First-principles data

Within PBEsol, cubic LaCoO3 (remark: doubtful) is found to have a magnetization M of 0.3 Bohr magnetons per atom. Experimentally, LaCoO3 (phase not stated) has a saturation moment per atom of 0.14 μB (film, 10 K, epitaxially strained on LSAT(111)). FeAl (Pm-3m) (-1.2% biaxial strain in the (001) plane) was studied in PBEsol, where its magnetization M equals 0.3 Bohr magnetons per atom. gamma-HMnO2 (P21/c) (at 16 GPa) was studied in HSE06, where its magnetization M equals 0.0 Bohr magnetons per atom. Within r²SCAN, vanadium tin sulfide (VSnS4) (Cmmm) (at 6 GPa) is found to have a magnetization M of 0.2 Bohr magnetons per atom. V2FeO3F3 (P2_1) was studied in r²SCAN, where its magnetization M equals 0.8 Bohr magnetons per atom. Within PW91, vanadium selenide (V3Se4) (C2/m) is found to have a magnetization M of 0.3 Bohr magnetons per atom. Ni2SeO (P4/mmm) was studied in revPBE (remark: doubtful), where its magnetization M equals 0.3 Bohr magnetons per atom. titanium vanadium oxide (TiVO4) (P-42_1m) (-3% uniaxial strain along [001]) was studied in r²SCAN, where its magnetization M equals 0.2 Bohr magnetons per atom. the Co-Cu-Al compound CoCuAl2 (P4/mmm) (+1.5% uniaxial strain along [100], other dimensions held) was studied in AM05, where its magnetization M equals 0.1 Bohr magnetons per atom. Within PBEsol, yttrium manganese boride (Y3MnB7) (Cmcm) is found to have a magnetization M of 0.0 Bohr magnetons per atom. Within PBE, manganese telluride (MnTe) (P6_3/mmc) (+2.4% biaxial strain in the (0001) plane) is found to have a magnetization M of 1.2 Bohr magnetons per atom. VSn3S7Se (P3m1) was studied in r²SCAN, where its magnetization M equals 0.1 Bohr magnetons per atom. fcc Ni was studied in TPSS, where its magnetization M equals 0.6 Bohr magnetons per atom. In the lab, Ni (Fm-3m) shows a saturation moment per atom of 0.615 μB (fcc, 0 K). Within PBEsol, barium ruthenium tin oxide (Ba2RuSnO6) (Fm-3m) is found to have a magnetization M of 0.2 Bohr magnetons per atom. Within r²SCAN, zirconium ruthenium nitride (ZrRuN2) (P4/mmm) is found to have a magnetization M of 0.1 Bohr magnetons per atom. cadmium manganese telluride (CdMnTe2) (R3m) (-1.5% uniaxial strain along [11-20]) was studied in PBE (remark: not the ground state), where its magnetization M equals 1.2 Bohr magnetons per atom. the Mo-Cr-Sn compound MoCr2Sn6 (C222) was studied in LDA, where its magnetization M equals 0.6 Bohr magnetons per atom. Within PBEsol, strontium zirconium ruthenium oxide (Sr2ZrRuO6) (I4/m) (at 1.5 GPa) is found to have a magnetization M of 0.2 Bohr magnetons per atom. the Fe-Co-Ni compound Fe4Co3Ni (Pmm2) (+2% biaxial strain in the (010) plane, other dimensions held) was studied in PBE, where its magnetization M equals 2.0 Bohr magnetons per atom. Within SCAN, iron gallium boride (Fe3GaB) (Pm-3m) (spins ferromagnetic) is found to have a magnetization M of 1.2 Bohr magnetons per atom. the Ni-Mn compound NiMn (Amm2) (at 15 GPa) was studied in PBE, where its magnetization M equals 0.0 Bohr magnetons per atom. lithium manganese oxide (Li8MnO6) (R-3) (at 2.5 GPa) was studied in r²SCAN, where its magnetization M equals 0.2 Bohr magnetons per atom. iron gallium telluride (FeGa2Te4) (P-42m) was studied in SCAN, where its magnetization M equals 0.0 Bohr magnetons per atom. manganese chloride (MnCl2) (P-3m1) (on the lattice of NiCl2) was studied in LDA, where its magnetization M equals 1.7 Bohr magnetons per atom.